{"formula": "Tl3SeO3F3", "sg": "R3m, #160", "xc": "DFT-PBEsol", "remark": "doubtful: two programs disagree under PBEsol", "lowest photon energy hν with α ≥ 10 μm⁻¹ [eV]": 1.748, "refractive index at 589 nm": 2.508, "extinction coefficient κ (λ = 589 nm)": 1.149}
{"formula": "beta-SnS", "sg": "Cmcm", "xc": "r2SCAN+rVV10", "lowest photon energy hν with α ≥ 10 μm⁻¹ [eV]": 1.445, "reflectivity at 589 nm [%]": 49.18, "refractive index at 589 nm": 5.117, "extinction coefficient κ (λ = 589 nm)": 1.689, "refractive index at 193 nm": 1.260, "extinction coefficient κ (λ = 193 nm)": 2.116, "experimental value": "SnS (orthorhombic): refractive index = 3.6 (single crystal, infrared, extrapolated to zero wavelength, excluding lattice and free-carrier parts, infrared reflection)"}
{"formula": "LiAlSe2", "sg": "Pmm2", "xc": "DFT-PBEsol", "lowest photon energy hν with α ≥ 10 μm⁻¹ [eV]": 3.874, "reflectivity at 589 nm [%]": 19.45, "refractive index at 589 nm": 2.578, "extinction coefficient κ (λ = 589 nm)": 0.001, "refractive index at 193 nm": 2.516, "extinction coefficient κ (λ = 193 nm)": 1.782}
{"formula": "Sn3P4", "sg": "P-43m, #215", "case": "+1.6% (111) biaxial strain, out-of-plane dimension fixed", "xc": "DFT-r2SCAN", "lowest photon energy hν with α ≥ 10 μm⁻¹ [eV]": 1.716, "reflectivity at 589 nm [%]": 39.78, "refractive index at 589 nm": 4.104, "extinction coefficient κ (λ = 589 nm)": 1.100, "refractive index at 193 nm": 1.140, "extinction coefficient κ (λ = 193 nm)": 2.517}
{"formula": "thortveitite-type magnesium pyroarsenate", "sg": "C2/m, #12", "xc": "DD-r2SCANH", "lowest photon energy hν with α ≥ 10 μm⁻¹ [eV]": 8.175, "reflectivity at 589 nm [%]": 5.613, "refractive index at 589 nm": 1.621, "extinction coefficient κ (λ = 589 nm)": 0.000, "refractive index at 193 nm": 1.769, "extinction coefficient κ (λ = 193 nm)": 0.000}
{"formula": "ScBiSb2S3Te3", "sg": "Pm, #6", "xc": "mTASK", "remark": "doubtful", "lowest photon energy hν with α ≥ 10 μm⁻¹ [eV]": 1.746}
{"formula": "BiAsSb2S3Te3", "sg": "Pm, #6", "case": "lattice parameters set to ScBiSb2S3Te3 values", "xc": "MN12-SX", "remark": "doubtful", "lowest photon energy hν with α ≥ 10 μm⁻¹ [eV]": 1.393}
{"formula": "chalcopyrite copper aluminum disulfide", "case": "biaxial ε∥ = -2%, (110) plane", "xc": "DFT-PBEsol", "lowest photon energy hν with α ≥ 10 μm⁻¹ [eV]": 2.987, "reflectivity at 589 nm [%]": 25.03, "refractive index at 589 nm": 3.001, "extinction coefficient κ (λ = 589 nm)": 0.070, "refractive index at 193 nm": 3.042, "extinction coefficient κ (λ = 193 nm)": 1.557, "experimental value": "unstrained CuAlS2 (chalcopyrite, I-42d): refractive index = 2.4"}
{"formula": "MgAg2F8", "sg": "I422", "xc": "DFT-r2SCAN", "lowest photon energy hν with α ≥ 10 μm⁻¹ [eV]": 2.186, "refractive index at 589 nm": 2.325, "refractive index at 193 nm": 0.775, "extinction coefficient κ (λ = 193 nm)": 0.045}
{"formula": "AuSbS2", "sg": "Pnma", "case": "at 3 GPa", "xc": "M08-HX", "lowest photon energy hν with α ≥ 10 μm⁻¹ [eV]": 4.406, "reflectivity at 589 nm [%]": 24.66, "refractive index at 589 nm": 2.973, "extinction coefficient κ (λ = 589 nm)": 0.000, "refractive index at 193 nm": 2.902, "extinction coefficient κ (λ = 193 nm)": 2.432}
{"formula": "ordered Ga0.5Al0.5Se", "sg": "P-6m2, #187", "case": "biaxial ε∥ = -3%, (0001) plane", "xc": "rMGGAC", "lowest photon energy hν with α ≥ 10 μm⁻¹ [eV]": 3.220, "reflectivity at 589 nm [%]": 20.49, "refractive index at 589 nm": 2.654, "extinction coefficient κ (λ = 589 nm)": 0.000, "refractive index at 193 nm": 2.588, "extinction coefficient κ (λ = 193 nm)": 2.005}
{"formula": "Cu3AsS4", "sg": "I-42m", "case": "at 4.5 GPa", "xc": "DFT-r2SCAN", "lowest photon energy hν with α ≥ 10 μm⁻¹ [eV]": 0.911, "reflectivity at 589 nm [%]": 28.18, "refractive index at 589 nm": 3.108, "extinction coefficient κ (λ = 589 nm)": 0.659, "refractive index at 193 nm": 2.237, "extinction coefficient κ (λ = 193 nm)": 1.385, "experimental value": "Cu3AsS4 (enargite, Pmn21) at ambient pressure: refractive index = 3.12 (greatest principal value)"}
{"formula": "Sc2MnTeO8", "sg": "Cmmm, #65", "case": "FM state", "xc": "DFT-r2SCAN", "lowest photon energy hν with α ≥ 10 μm⁻¹ [eV]": 2.969, "refractive index at 589 nm": 2.590, "extinction coefficient κ (λ = 589 nm)": 0.127, "refractive index at 193 nm": 2.126}
{"formula": "LiCu3ZrTe4", "sg": "P-43m, #215", "xc": "r2SCAN-L", "lowest photon energy hν with α ≥ 10 μm⁻¹ [eV]": 2.108, "reflectivity at 589 nm [%]": 37.35, "refractive index at 589 nm": 4.090, "extinction coefficient κ (λ = 589 nm)": 0.455, "refractive index at 193 nm": 2.079, "extinction coefficient κ (λ = 193 nm)": 2.020}
{"formula": "SiC2N4", "sg": "Pn-3m, #224", "xc": "DD-PBE0", "lowest photon energy hν with α ≥ 10 μm⁻¹ [eV]": 7.628, "reflectivity at 589 nm [%]": 4.284, "refractive index at 589 nm": 1.522, "extinction coefficient κ (λ = 589 nm)": 0.000, "refractive index at 193 nm": 1.808, "extinction coefficient κ (λ = 193 nm)": 0.000}
{"formula": "CS2 (carbon disulfide)", "sg": "R-3c, #167", "case": "1 GPa", "xc": "r2SCAN+D3(BJ)", "lowest photon energy hν with α ≥ 10 μm⁻¹ [eV]": 3.217, "reflectivity at 589 nm [%]": 18.90, "refractive index at 589 nm": 2.538, "extinction coefficient κ (λ = 589 nm)": 0.000, "refractive index at 193 nm": 1.290, "extinction coefficient κ (λ = 193 nm)": 0.082}